First-principles data

## TaSi2 (P3_112), vanadium dopant on a tantalum site, 1 in every 9 substituted
DFT (PBEsol) results
density of states within about 0.4 eV of the Fermi level: 0.323 states/eV per atom

## LaCo2BP (I4mm), neutral lanthanum vacancy (V(La)), 25-site supercell
DFT (PBEsol) results
density of states within about 0.4 eV of the Fermi level: 0.596 states/eV per atom

## TaPt2SSe5 (P3m1)
r2SCAN+D3(BJ) results
density of states within about 0.4 eV of the Fermi level: 0.234 states/eV per atom

## Nb2W2S5Se3 (Pm), arsenic dopant on a sulfur site (As(S)) (site 2 of 5), 1 in every 10 substituted
HSE06+D3(BJ) results
density of states within about 0.4 eV of the Fermi level: 0.353 states/eV per atom

## Nb2Pd9Bi (P4/mmm), scandium dopant on a niobium site (Sc(Nb)), 1 in every 4 substituted
WC results
density of states within about 0.4 eV of the Fermi level: 0.565 states/eV per atom

## Sc3SiC (Pm-3m), neutral carbon vacancy (V(C)), 35-site supercell
optB88-vdW results
density of states within about 0.4 eV of the Fermi level: 0.602 states/eV per atom

## RuCoNi2Al4 (P4/mmm), neutral aluminum vacancy (V(Al)), 32-site supercell
DFT (r2SCAN) results
density of states within about 0.4 eV of the Fermi level: 0.305 states/eV per atom
spin polarisation near the Fermi level: 17.80 %
net spin moment of the cell: 3.101 μB
largest spin moment on one atom: 0.950 μB

## Pt3Au (Pm-3m), copper dopant on a gold site (Cu(Au)), 1 in every 8 substituted
DFT (r2SCAN) results
density of states within about 0.4 eV of the Fermi level: 0.982 states/eV per atom